Computed values

Crystal; Symmetry; Theory; Remark; CsNaZnS₂–RbNaZnS₂ mixing energy (C2/c endmembers as reference) [meV per atom]
ordered Cs₀.₅Rb₀.₅NaZnS₂; No. 5; LDA; doubtful: it includes the strain energy of another functional's geometry; 0.933